Calculated properties

Ge (Fd-3m, #227), Cu dopant on the Ge lattice site at the Shockley partial with 90° between its line and Burgers vector, Burgers vector 1/6⟨112⟩, line along ⟨110⟩, glide plane (111), core structure: glide set, with the double-period reconstruction, one defect per 16.1 Å of line
functional: r²SCAN
nearest-neighbor distance of Cu at the dislocation core, charge state -1: 2.33 Å
net atomic charge of Cu at the dislocation core from Löwdin population analysis, charge state -1: 0.78 e
distance of the lowest-energy site from the dislocation core centre, charge state -1: 1.0 Å
percentage excess in Voronoi volume, in the pristine core, at its preferred site in charge state -1: 2.6 %

GaN (P63mc), interstitial Cu at the threading mixed (a+c) dislocation, Burgers vector 1/3⟨11-23⟩, line along [0001], glide plane (1-100), lowest core structure found, one defect per 10.4 Å of line
functional: r²SCAN
nearest-neighbor distance of Cu in bulk, q = +1: 1.99 Å
Löwdin atomic charge on Cu in the bulk (q = +1): 0.98 e

an extra Cu atom in amorphous HfSiO4, charge +1, mean over cells' lowest sites
functional: r²SCAN
remark: this method missed its lab check; a learned potential made the glass
shortest interatomic distance from Cu: 1.89 Å

interstitial Cu in amorphous Si2N2O, charge state -1, averaged over the lowest-energy site in each cell
functional: r²SCAN
remark: this method missed its lab check; a learned potential made the glass; the guest binds to a flaw of the glass in some cells
shortest interatomic distance from Cu: 1.88 Å